DFT results

Formula & System & Functional & Remark & Result \\
\hline
H-terminated Si(110) (one H per surface Si atom) & band of the antisymmetric Mo-O stretch of O bonded to Mo (one mode per cell) at the reacting site after the step Si-H* + MoO2Cl2 → Si-MoO2Cl* + HCl, 1.3 nm² cell & rev-vdW-DF2 & the product may have lower forms & mean bond distance of the stretching bonds 1.698 Å \\
(101)-oriented alpha-cristobalite SiO₂ with 4.9 Q3 Si-OH surface sites per nm² & band of the Si-O stretch of O bonded to Hf and Si (mixed with the Hf-O stretch of O bonded to Hf and Si; one mode per cell) at the reacting site after the step O-H* + HfCl4 → O-HfCl3* + HCl, 1.6 nm² cell & r2SCAN+rVV10 & the product may have lower forms & mean bond distance of the stretching bonds 1.620 Å; k_∥ (Cartesian, interatomic, along the bond) 23.5 eV/Å²; contribution of the assigned motion to the band 53 % \\
β-Si₃N₄(0001) covered with NH₂ (6.0 nm⁻²) and NH (6.0 nm⁻²) & band of the antisymmetric Si-N stretch of N bonded to Hf and two Si (one mode per cell) at the reacting site after the step N-HfCl3* + NH3 → N-HfCl2(NH2)* + HCl (earlier: HfCl4 binds at N-H and loses Cl as HCl), 1.5 nm² cell & rev-vdW-DF2 & the product may have lower forms & mean bond distance of the stretching bonds 1.706 Å \\